Calculated properties

crystal  symmetry  method  result
GaRh5Zr2B2  P4/mbm  r2SCAN  electrons per atom (filled shells, Zr 4d) 2.8; band centre from the Fermi level (filled shells, Zr 4d) -3.51 eV; electrons per atom (filled shells, Rh 4d) 8.2; band centre from the Fermi level (filled shells, Rh 4d) -3.65 eV; electrons per atom (filled shells, Ga 4s) 1.1; band centre from the Fermi level (filled shells, Ga 4s) -7.75 eV
Ni2MnGe3  Cmmm  r2SCAN  magnetic moment 0.00 μB per atom
NiMn3Nb2  R-3m  r2SCAN  formation energy -0.09 eV per atom
RuCoCaB2  I-4m2  r2SCAN  permittivity at 633 nm (ε1) 6.2; permittivity at 633 nm (ε2) 11
Fe3Ir13  Amm2  r2SCAN  log moment slope with log volume 0.80; hydrostatic bulk modulus 320 GPa
K2BaCu(NO2)6  Fmmm  r2SCAN  formation energy -0.84 eV per atom
Chevrel phase NpMo6Se8  R-3  r2SCAN  states at the Fermi level 0.55 per eV per atom
InZn2Ba3  P4/mmm  r2SCAN  colour CIELAB (L*) 83; colour CIELAB (a*) -1; colour CIELAB (b*) -3; colour CIELAB (C*) 3
Sn4Co4ScGe2  I-42m  r2SCAN  electrons per atom (filled shells, Sc 3d) 1.8; band centre from the Fermi level (filled shells, Sc 3d) -2.40 eV; electrons per atom (filled shells, Co 3d) 8.1; band centre from the Fermi level (filled shells, Co 3d) -2.00 eV; electrons per atom (filled shells, Sn 5s) 1.4; band centre from the Fermi level (filled shells, Sn 5s) -7.93 eV
calcium zirconium borate  R-3  HSE06  computed band gap 6.29 eV
LaCo2B2C  I4/mmm  r2SCAN  states at the Fermi level 0.35 per eV per atom
NdAu2Ge2  I4/mmm  r2SCAN  states at the Fermi level per eV per atom of its element (Nd 5d) 0.41; states at the Fermi level per eV per atom of its element (Au 5d) 0.076; states at the Fermi level per eV per atom of its element (Ge 4s) 0.036; states at the Fermi level per eV per atom of its element (Ge 4p) 0.22
Pb2NaRb3F9  P-3m1  r2SCAN  absorption of a small sphere in water (400 to 700 nm) 3.0 μm²/μm³; absorption of a small sphere in water (700 to 1350 nm) 5.6 μm²/μm³
Zr4C3P  P6_3/mmc  r2SCAN  shear modulus 145 GPa; Young's modulus 352 GPa; Poisson ratio 0.21; density 6.22 g/cm³; hydrostatic bulk modulus 203 GPa; universal anisotropy index 0.04
Ga8Rh3Sr3  Immm  r2SCAN  formation energy -0.56 eV per atom
AlW2V  Ama2  r2SCAN  plasma frequency 2.05 eV; rms Fermi velocity 2.46 ×10⁵ m/s; resistivity times mean free path 31.0 ×10⁻¹⁶ Ω m²; lowest plasma frequency 1.96 eV; highest plasma frequency 2.13 eV; resistivity times mean free path along best axis 29.4 ×10⁻¹⁶ Ω m²
CaRb2I2Br2  I4/mmm  r2SCAN+rVV10  field gradient Vzz (Br) 6.08 ×10²¹ V/m²; field gradient's asymmetry (Br) 0.54; quadrupole coupling size (Br) 45.4 MHz; highest NQR line (Br) 23.8 MHz
Rb8I4Br3  C2/m  r2SCAN+rVV10  mean Bader charge (Rb) 0.80 e; mean Bader charge (I) -0.83 e; mean Bader charge (Br) -0.87 e
V4Cr2S9  C2/c  r2SCAN  mean Bader charge (Cr) 1.39 e; mean Bader charge (V) 1.52 e; mean Bader charge (S) -0.98 e
GaRu2La2  Cmce  r2SCAN  volume 22.0 Å³ per atom
Y3Pt4Si2  C2/m  r2SCAN  width of hyperbolic range 0.00 eV; mean interband ε2 from 800 to 2500 nm 41
SnMnS4  P2/m  r2SCAN+rVV10  bulk modulus 37 GPa
Y2PdAl  P4/mmm  r2SCAN  plasma frequency 3.65 eV; rms Fermi velocity 4.90 ×10⁵ m/s; resistivity times mean free path 19.3 ×10⁻¹⁶ Ω m²; lowest plasma frequency 3.23 eV; highest plasma frequency 3.85 eV; resistivity times mean free path along best axis 18.5 ×10⁻¹⁶ Ω m²
MoInO4  Cmmm  r2SCAN+U  energy above hull 8 meV/atom; density 6.31 g/cm³